the (001) Mg2TeO5 surface (Cmcm) was studied in r2SCAN, where its surface energy equals 0.86 J/m2. Within RPA, on RPBE's structures, the (111) intermetallic LiPd7 surface (Fm-3m) is found to have an adsorption energy of H in the RPA of -0.63 eV. Within r2SCAN, Ba4GeO (C2/c) is found to have a shear modulus of 6 GPa and a Young's modulus of 16 GPa. Within r2SCAN, germanium diselenide (GeSe2) (Fdd2) is found to have a net magnetic moment of 0.00 μB/atom.